- AgGaOS(1 1 0) surface (space group P2₁/c), 9.2 Å thick film: HLE16 electron affinity 4.91 eV
- Nb₂Te₃ (space group P2₁/m): HSE12s mean density of states in a window of roughly ±0.4 eV centred on EF 0.379 states/eV per atom
- Mg₂LaZn₂(1 0 0) surface (space group I4/mmm), 8.6 Å thick film: r2SCAN+SOC surface energy σ 0.98 J/m2
- TiGa₂ (space group I4₁/amd): HSEsol calculated energy gap 0.00 eV
- Zn₃Si₃WO₁₂ (space group R3), lithium incorporated on the zinc sublattice (Li_Zn), 1 in every 6 substituted: PBEsol substitution energy E_sub 0.55 eV
- RuCu(112̄0) surface (space group P6̄m2), 7.8 Å thick film: r2SCAN surface energy σ 2.21 J/m2
- CaCo₄In₆(0 0 1) surface (space group I4̄2m), 14.3 Å thick film: HISS workfunction 4.61 eV
- Y₆As₅S (space group C2/m), scandium incorporated on the yttrium sublattice (Sc_Y) (site 2 of 2), 1 in every 18 substituted: r2SCAN mean density of states in a window of roughly ±0.4 eV centred on EF 0.169 states/eV per atom
- Ba2Pd3In (space group R-3m), neutral Pd vacancy, 24-atom cell, from the pure elements: r2SCAN+SOC (remark: doubtful: it includes the strain energy of another functional's geometry) energy of formation 1.17 eV
- ScZr₄N₅(1 1 0) surface (space group I4/m), 20.3 Å thick film: PET-MAD-S 1.6 (machine-learned potential) surface energy σ 2.41 J/m2
- Hf₂TaSe₆ (space group C2/m), nanosheet, thickness of 2 layers: HSE06+D3(BJ) mean density of states in a window of roughly ±0.2 eV centred on EF 0.257 states/eV per atom
- ZrV₂Te₆ (space group C2/m), nanosheet, thickness 1 layer: r2SCAN+D3(BJ) (remark: doubtful: the cells may differ in a second way, such as a distortion that only some of them made, so their differences needn't come from the stated change) mean density of states in a window of roughly ±0.2 eV centred on EF 0.464 states/eV per atom, spin polarisation of the electronic states near the Fermi level 56.64 %, largest local magnetic moment (spin contribution) 1.782 μB